DFT results

- Cd-site-doped CdTe (F-43m) with 9.0×10²⁰ Cu atoms per cm³ (6.25% of that sublattice), periodic array of neutral dopants, at the undoped r2SCAN+rVV10 lattice, no spin-orbit coupling: LAK on r2SCAN geometries (remark: not checked against measurements) energy of the lowest VBM-derived level in the doped crystal relative to the undoped VBM -0.496 eV, VBM spectral weight (lowest split component) 11 %, energy shift upon doping of the second-lowest component of the split valence band maximum 0.197 eV, weight of the second-lowest split VBM level in the spectral function 85 %